Simulation summary

TlBiS<sub>2</sub> (thallium bismuth disulfide) (No. 166) by HSEsol → magnetization M 0.00 Bohr magnetons per atom
NaYI4 (#13) by HSE06 → theoretical band gap E<sub>g</sub> 3.87 eV
Ti<sub>9</sub>O<sub>2</sub>N<sub>4</sub> (No. 165) by r2SCAN → ρ 5.17 g cm⁻³, E<sub>hull</sub> (compound itself excluded from the hull) 42 meV/atom, cohesive energy per atom 6.31 eV atom⁻¹, density of states at the Fermi level 0.42 per eV per atom
Mn6Ga2N (P4/mmm), (001) surface by r2SCAN (remark: on the Mn2N side of (001), next to Mn) → dissociative adsorption barrier of gas-phase H<sub>2</sub> (r2SCAN) 0.44 eV, dissociative chemisorption energy of H<sub>2</sub> with fragments on neighbouring sites at the r²SCAN level 0.05 eV, r2SCAN transition-state energy for H<sub>2</sub> dissociation 0.44 eV